Calculated properties

initially bare Si(111), with adatoms and rest atoms (2×2), after adsorbing 3.9 F per nm², reaction 1/2 F2(g) → F(surface), 1.53 nm² cell
functional: HSE06//r2SCAN+rVV10
remark: r2SCAN+rVV10 missed its lab check on metals
avg. reaction energy, zero to current coverage: -4.82 eV
mean ΔE_rxn from 2.6 nm⁻² up to this coverage: -4.64 eV

GaAs(110) slab, initially bare, with F surface coverage of 22.2 atoms per square nanometre, reaction 1/2 F2(g) → F(surface), 1.35 nm² cell
functional: rev-vdW-DF2//r2SCAN+rVV10
remark: r2SCAN+rVV10 missed its lab check on metals; a rebuilt layer, which a real surface needn't reach
avg. reaction energy, zero to current coverage: -3.20 eV
mean ΔE_rxn from 17.7 nm⁻² up to this coverage: -3.15 eV

4H-SiC(11-20), clean before adsorbing 22.4 F nm⁻², reaction HF(g) → F(surface) + 1/2 H2(g), 1.07 nm² cell
functional: RPBE//r2SCAN+rVV10
remark: r2SCAN+rVV10 missed its lab check on metals; a rebuilt layer, which a real surface needn't reach
avg. reaction energy, zero to current coverage: -0.99 eV

initially bare Ge(100), with buckled dimers (p(2×2)), after adsorbing 1.6 S per nm², reaction S(g) → S(surface), 1.28 nm² cell
functional: rev-vdW-DF2//r2SCAN+rVV10
remark: r2SCAN+rVV10 missed its lab check on metals; a rebuilt layer, which a real surface needn't reach
avg. reaction energy, zero to current coverage: -4.20 eV

fluorinated anatase TiO2(101) with 5.2 terminal and 5.2 bridge-bonded F/nm², after 2:1 F-for-O substitution at 1.7 O/nm², reaction O(surface) + 2 HF(g) → 2 F(surface) + H2O(g), 1.16 nm² cell
functional: r2SCAN+rVV10
remark: not checked against measurements; a rebuilt layer, which a real surface needn't reach
avg. reaction energy, zero to current coverage: -0.74 eV
mean ΔE_rxn from 0.9 nm⁻² up to this coverage: -1.19 eV

initially bare tetragonal SrTiO3(001), TiO2-ended, after adsorbing 2.5 HF per nm², reaction HF(g) → HF(surface, split or whole), 1.21 nm² cell
functional: r2SCAN+rVV10
remark: not checked against measurements; a rebuilt layer, which a real surface needn't reach
avg. reaction energy, zero to current coverage: -2.03 eV
mean ΔE_rxn from 0.8 nm⁻² up to this coverage: -1.99 eV

α-quartz SiO2(10-10) with 7.6 vicinal silanols per nm², after adsorbing 1.5 HCl per nm², reaction HCl(g) → HCl(surface, split or whole), 1.31 nm² cell
functional: rev-vdW-DF2//r2SCAN+rVV10
remark: not checked against measurements
avg. reaction energy, zero to current coverage: -0.37 eV
mean ΔE_rxn from 0.8 nm⁻² up to this coverage: -0.38 eV

clean Co(0001) surface after uptake of 9.5 Cl atoms/nm², reaction HCl(g) → Cl(surface) + 1/2 H2(g), 0.63 nm² cell
functional: r2SCAN+rVV10
remark: this method missed its lab check
avg. reaction energy, zero to current coverage: -1.33 eV